{"compound": "amorphous InGaZnO4 with a low mass density of 4.75 g cm⁻³", "system": "O atom (bonded to 1 Ga and 2 Zn; 2.88 Å from the defect) at interstitial H (charge -1; as a hydroxyl; nearest metals Ga at 2.4 Å, Ga at 2.5 Å, Zn at 2.5 Å, Zn at 3.2 Å and In at 3.4 Å)", "method": "DFT-r2SCAN", "remark": "such values missed their lab check; a learned potential made the glass; metals trap two of the electrons, and in HSE06 such forms are almost never as stable as charge +1; includes a lasting rearrangement of the glass", "NQCC C_Q for ¹⁷O [MHz]": 5.14, "electric-field-gradient (EFG) asymmetry η": 0.66}